[r2SCAN] Li14Mn2S9 (space group P-3): minimum Mn–S interatomic distance = 2.39 Å, minimum Li–S interatomic distance = 2.41 Å